Computed values

- Cu2TiF6 (P-31m): r2SCAN meta-GGA (remark: without LO-TO splitting) maximum zone-center phonon frequency (no LO-TO splitting) 509 cm-1
- MgPb₃Se₄ (P4/mmm): GFN1-xTB (tight binding) (remark: without LO-TO splitting) maximum zone-center phonon frequency (no LO-TO splitting) 186 cm-1
- CoCaLiH₆ (F4̄3m), +2% biaxial strain in the (110) plane, other dimensions held: r2SCAN meta-GGA (remark: without LO-TO splitting) maximum zone-center phonon frequency (no LO-TO splitting) 1888 cm-1
- stannic selenide (R3̄m): r2SCAN+D3(BJ) (remark: without LO-TO splitting) maximum zone-center phonon frequency (no LO-TO splitting) 253 cm-1